DFT-PBEsol run on Ru2RhAl3 (space group P4/mmm) finished: mean atomic volume = 13 Å³ per atom
r2SCAN+D3(BJ) run on Pt2HfSe6 (space group C2/m, no. 12) finished: mean atomic volume = 23 Å³ per atom
PBEsol+D3 run on SiCl3 (space group R-3, no. 148) finished: mean atomic volume = 27 Å³ per atom
PET-MAD-S 1.6 (machine-learned potential) run on GaCuInF6 (space group P312, no. 149) finished: mean atomic volume = 14 Å³ per atom
Stillinger-Weber (force field) run on CdHg4Se2Te3 (space group I-4m2) finished: mean atomic volume = 31 Å³ per atom
CHGNet 0.3.0 (machine-learned potential) run on Co2Ni9As (space group P4/mmm), -1.6% biaxial strain in the (001) plane finished: mean atomic volume = 11 Å³ per atom
DFT-r2SCAN run on PbGeSi4N8 (space group I-4, no. 82) finished: mean atomic volume = 11 Å³ per atom
r2SCAN+rVV10 run on WMo2Se4Te2 (space group P3m1) finished: mean atomic volume = 23 Å³ per atom
PET-MAD-S 1.6 (machine-learned potential) run on Sn3Zn4SiP8 (space group C2, no. 5), +2.4% isotropic strain within the (001) plane finished: mean atomic volume = 22 Å³ per atom
DFT-HSE06 run on HfAg2S2Se (space group C2/m, no. 12) finished: mean atomic volume = 23 Å³ per atom
r2SCAN+rVV10 run on Ge3S5Te (space group P3m1, no. 156) finished: mean atomic volume = 21 Å³ per atom
DFT-PBEsol run on PtSrGe3 (space group I4mm, no. 107), -1.5% isotropic strain within the (001) plane finished: mean atomic volume = 20 Å³ per atom